r2SCAN on r2SCAN+rVV10 geometries gives a surface O atom (bonded to 2 Al, and to Si of the adsorbate; level with the adsorbate-free surface's top heavy atom; one of 3 alike) beside the adsorbed product of the step O-H* + (O)2SiHCl* → (O)3SiH* + HCl (earlier: SiHCl3 binds at O-H and loses Cl as HCl, then the grafted group loses Cl as HCl to another O-H) on surface-hydroxylated (0001) α-Al2O3 (areal density of bridging OH = 15.3 nm⁻²) (surface concentration Γ = 0.73 nm⁻²) (remark: the product may have lower forms) a net Bader charge of the oxygen atom in the ground state of -1.65 e, an atoms-in-molecules (AIM) charge on O with the core vacancy present and its charge counted of -0.93 e and a difference between the highest and lowest initial-state O 1s shifts of like atoms of 0.21 eV.

r2SCAN on r2SCAN+rVV10 geometries predicts that an O atom (bonded to C, and to Hf of the surface; O-C 1.29 Å, O-surface Hf 2.13 Å) of intact adsorbed CoCp(CO)2 on clean m-HfO2(-111) (surface concentration Γ = 0.76 nm⁻²) has a net Bader charge of the oxygen atom in the ground state of -1.23 e, an atoms-in-molecules (AIM) charge on O with the core vacancy present and its charge counted of -0.74 e and an adsorbate Bader electron gain in the core-hole state (overstates charge transfer) of 0.29.